DFT results

- reaction Rh(EtCp)(chd)* → Rh(chd)* + (EtCp)* on Rh(111) precovered with 7.6 CO per nm², 1.57 nm² cell, chd: 1,3-cyclohexadiene: rev-vdW-DF2 (remark: this method missed its lab check on clean surfaces' barriers; a lower path may have been missed; any barrier to entering the layer is left out; DFT didn't follow the whole path) transition-state energy relative to the gas-phase reactant -1.68 eV